revTPSS run on NbN in Fm-3m (remark: doubtful: it includes the strain energy of another functional's geometry) finished: energy difference ΔE with respect to the P63/mmc phase = 157.8 meV atom⁻¹
optB88-vdW run on carbon (C) in R3̄m finished: energy difference ΔE with respect to the P63/mmc phase = 4.29 meV atom⁻¹